Simulation summary

| formula | space group | case | functional | remark | result |
|---|---|---|---|---|---|
| Ge | - | (F_i + Si_Ge) complex, at the measured lattice, charge +1, C1 symmetry, local vibrational mode: the highest of 4, shared by the defect's Si and F | r2SCAN | - | isotope shift of the harmonic wavenumber (³⁰Si in place of ²⁸Si at the defect's Si) -7.4 cm-1 |
| NiSi | Pnma | O-O pair (O off-centre on a vacant Ni site), MnP type structure, 96-site supercell, 2.31 Å apart, on lattice sites 2.65 Å apart, sharing 1 host neighbour, each O beside 3 Si | r2SCAN | - | displacement of O off the lattice site (the lower of its 2 distinct values) 1.15 Å; displacement of O off the lattice site (the higher of its 2 distinct values) 1.18 Å |
| amorphous phase of In-Ga-Zn-O with 5:1:3 cation stoichiometry | - | O atom (bonded to 2 In and 1 Ga at 1.87 to 2.14 Å), defect-free, quenched sample 6 | LAK on r²SCAN geometries | such values missed their lab check; a learned potential made the glass | quadrupole coupling C_Q of ¹⁷O 2.70 MHz |
| α-cristobalite SiO2(101) with 4.9 single silanols per nm² | - | C atom (in C9H21O3Ti; bonded to H, O and 2 C; one of 3 alike) of the adsorbed product of the step O-SiMe3* + Ti(OiPr)4 → O-Ti(OiPr)3* + SiMe3(OiPr) (earlier: SiMe3(NMe2) binds at O-H and loses NMe2 as HNMe2), coverage 0.61 per nm² | HSE06 ΔSCF on r²SCAN+rVV10 geometries | its lab check passed, but had no case like this; the product may have lower forms | core-level C 1s binding energy (from the vacuum level of the adsorbate-free surface, calibrated to one measured line) 292.23 eV |
| monoclinic HfO2 | - | (La_Hf + C_O) complex, in its lowest form at each charge | r2SCAN | the supercell may bias an open shell's anisotropy; not checked against measurements | slope of the formation energy with tensile biaxial strain in the (001) plane (charge 0) -246 meV/%; slope of the formation energy with tensile strain under uniaxial stress along [100] (charge 0) -65 meV/% |
| monolayer of SnS-type Si2STe whose upper sublayer holds Si and S and whose lower sublayer holds Si and Te | - | relaxed from a polar start | r²SCAN+rVV10 | not checked against measurements; another form is lower than the polar one | shortest Si-S distance (Si with 5 neighbors) 2.26 Å; longest Si-S distance (Si with 5 neighbors) 3.63 Å; shortest Si-Te distance (Si with 5 neighbors) 2.63 Å; longest Si-Te distance (Si with 5 neighbors) 3.31 Å |
| a-Si3N4 with 4.3 NH2 sites/nm² and 4.3 NH sites/nm² | - | band of the antisymmetric N-H stretch of NH2 bonded to Si (the higher in wavenumber of 2 such; one mode per cell) at the reacting site before the step N-H* + SiMe3(NMe2) → N-SiMe3* + HNMe2, 1.2 nm² cell | PBEsol | not checked against measurements; one small patch, and a learned potential made the glass; rough, from few k-points | infrared intensity (per cell, summed over both in-plane directions) 73 km/mol |
| clean Ir(111) | - | band of the Mo-O stretch of O bonded to Ir and Mo (one mode per cell) at the reacting site after the step MoO2Cl2 → MoOCl2* + O*, 1.0 nm² cell | rev-vdW-DF2 | not checked against measurements; the product may have lower forms | infrared intensity (per cell, field normal to the surface) 0.8 km/mol |
| Al8Mo3 | C2/m | off-center Cl on the Al site, the 4i Al site whose nearest neighbor is Al at 2.65 Å, cell with β = 101° | RPBE | not checked against measurements | formation energy relative to that of Cl's most stable site (extreme Al-rich limit, where a native defect costs no energy) 2.89 eV; formation energy relative to that of Cl's most stable site (extreme Mo-rich limit, where a native defect costs no energy) 0.52 eV; formation energy relative to that of Cl's most stable site (chemical potentials midway between their two extremes) 1.26 eV |
| TiSi2 | Cmcm | diffusion of interstitial P, at rest P takes a site of Si and pushes that atom out, in the slowest direction, along [010] | r²SCAN + harmonic transition-state theory | not checked against measurements; the lowest interstitial has a host atom off its site, which may take a high barrier to reach; in the undisturbed crystal it would dissolve less, bind to vacancies more strongly and perhaps move faster; one saddle of the network is mostly a move of host atoms, with an assumed prefactor; a lower path may have been missed; most of the impurity would be trapped at vacancies, so a measured diffusivity would be lower; reaching this path from the most stable site may cost more | log10 of the diffusivity in m²/s (100 °C) -26.6; log10 of the diffusivity in m²/s (400 °C) -17.7; log10 of the diffusivity in m²/s (800 °C) -13.7; activation energy of diffusion (Arrhenius slope at 400 °C) 1.46 eV; log10 of the diffusion prefactor D0 in m²/s (400 °C) -6.8 |
| α-Al2O3 | R-3c | (N_O + Cl_O) complex, charge +1, spin 1/2, about C1 symmetry, nucleus: O with 4 Al at 1.86 to 2.00 Å, 2.64 Å from the atom with the most spin | r²SCAN on HSE06 geometries | - | quadrupole coupling eQVzz/h of ¹⁷O 2.17 MHz; net spin on the atom (in its Voronoi cell) 0.042 electrons |
| uncoated rutile-phase SnO2(110) | - | ordered monolayer of the carboxylic acid C9H18O2 (R-COOH → RCOO* + H*, R = octyl, H* on a surface anion), 3.11 molecules per nm², 2 per cell | rev-vdW-DF2 | not checked against measurements; sensitive to the slab's thickness | reaction energy per molecule (from the uncoated surface and the gas, negative if favourable) -2.89 eV; reaction energy per area (from the uncoated surface and the gas, negative if favourable) -9.0 eV/nm² |
| reaction Rh(acac)(cod)* → Rh(CH3C(O)CHC(CH2)O)(cod)* + H* on Rh(211) precovered with 5.6 CH3 per nm² | - | 1.78 nm² cell, acac: acetylacetonate, cod: 1,5-cyclooctadiene | r²SCAN+rVV10//rev-vdW-DF2 | the same calculation in rev-vdW-DF2 missed its lab check on clean surfaces' barriers; the clean surface was searched harder than the layer; the slab's lower magnetic state isn't used; it binds differently on the clean surface | energy of the transition state less that on the clean surface, both relative to the gas 3.29 eV |
| RuSi | Pm-3m | unsupported (110) film with a thickness of 1.44 nm, made, 7 atomic layers, 300 K, current along [1-10] | RPBE on rescaled r²SCAN geometries | not checked against measurements | ballistic conductance per width (Fermi level shifted by -0.2 eV) 11.0 G₀/nm; ballistic conductance per width (Fermi level shifted by -0.1 eV) 9.82 G₀/nm; ballistic conductance per width (Fermi level shifted by +0.1 eV) 8.14 G₀/nm; ballistic conductance per width (Fermi level shifted by +0.2 eV) 7.75 G₀/nm |
| first intermediate in the aqueous cleavage of the Si-N bond of SiF2-NH in the ring SiF2NH(SiH2NH)3 (a cluster model of silicon nitride) by HF2⁻ | - | 3 further explicit waters, etchant at 1 mol/L, associative path; at this point: adduct | ωB97M-V/SMD//B3LYP-D4 | - | Si-N Wiberg bond order (bond to the leaving group) 0.75; intrinsic atomic orbital charge on the central Si 1.91 e; intrinsic atomic orbital charge on the leaving N -1.19 e |
| the reaction cyclo[CH(SiCl3)CHCHCHCH]* → (Cp)* + SiCl3* on Si-terminated Mo5Si3(110) | - | - | rev-vdW-DF2 | not checked against measurements | reaction energy (each species adsorbed separately) -0.11 eV |